subsurface N_i at the Si-terminated MnP-type RhSi(011) surface, axes b < a < c, N adlayer of 10.1 atoms/nm² (8 per cell), minimum-energy site ≤ 2.15 Å deep for the most weakly bound atom, with the rest left on the surface; rev-vdW-DF2 (remark: this method missed its lab check on pure metals; a whole plane shifted sideways, so it may depend on the slab's size; in this small cell a structure with slid planes lies lower; reference state: metastable, as a structure with a displaced host atom lies over 1 eV lower); E_rel with respect to N_ads 0.01 eV
subsurface interstitial N under the Sc-terminated ScSi(010) surface, axes c < a < b, the most weakly bound atom of an adsorbed layer of 5.2 N atoms/nm² (3 per cell), with the others left on the surface, most stable site up to 2.15 Å deep; rev-vdW-DF2 (remark: this method missed its lab check on pure metals); E_rel with respect to N_ads 0.44 eV
subsurface interstitial N under the stepped Ir(211) surface, the most weakly bound atom of an adsorbed layer of 9.6 N atoms/nm² (7 per cell), with the others left on the surface, most stable site up to 2.15 Å deep; rev-vdW-DF2 (remark: this method missed its lab check on pure metals; reference state: metastable, as a structure with two adatoms bonded lies lower); E_rel with respect to N_ads 1.13 eV
interstitial N in the subsurface of Si/Ti-terminated Ti5Si3(0001), weakest-bound of 2 N_ads per cell (4.2 nm⁻²) taken to its lowest-energy N_sub site ≤ 2.15 Å deep, the rest remaining N_ads; RPBE on rescaled rev-vdW-DF2 geometries (remark: the same calculation in rev-vdW-DF2 missed its lab check on pure metals; reference state: metastable, as a structure with one of the layer's atoms under the surface lies lower); E_rel with respect to N_ads -2.25 eV
interstitial N in the subsurface region of the Al-terminated γ-TiAl (110) surface, indices of the four-atom cell, the most weakly bound atom of an adsorbed layer of 4.4 N atoms/nm² (3 per cell), with the others left on the surface, most stable site 2.15 to 5 Å deep; BEEF-vdW on rescaled rev-vdW-DF2 geometries (remark: the same calculation in rev-vdW-DF2 missed its lab check on pure metals); E_rel with respect to N_ads -0.84 eV
interstitial N in the Ru(10-10) subsurface, least tightly bound of 7 adsorbed N per cell (10.1 per nm²), incorporated at its most favorable site 2.15 to 4.3 Å into the slab, with the others kept on the surface; BEEF-vdW on rescaled rev-vdW-DF2 geometries (remark: the same calculation in rev-vdW-DF2 missed its lab check on pure metals; reference state: metastable, as a structure with two adatoms bonded lies lower); E_rel with respect to N_ads 1.56 eV
interstitial N in the subsurface of Co/Si-terminated CoSi(100), 1.3 N nm⁻², minimum-energy subsurface site no deeper than 2.15 Å; BEEF-vdW on rescaled rev-vdW-DF2 geometries (remark: the same calculation in rev-vdW-DF2 missed its lab check on pure metals); E_rel with respect to N_ads 1.76 eV